Calculated properties

Within CHGNet 0.3.0 (machine-learned potential), N3V2W [P3] (biaxially strained by +1% in the (0001) plane) is found to have a volume per atom of 10.0 A^3/atom.